Computed values

Within HSE06 hybrid DFT, monoclinic Zn3SbI2Cl [No. 6] is found to have an assured electron complexity factor (HSE06) of 1, an assured electron DOS mass m_de calculated with the HSE06 hybrid functional of 0.25 m_e, a smallest HSE06 direct gap between the first and second conduction bands near the band edge (up to 5 eV) of 0.44 eV and an average effective mass of the heavier carrier (HSE06) of 0.335 m_e.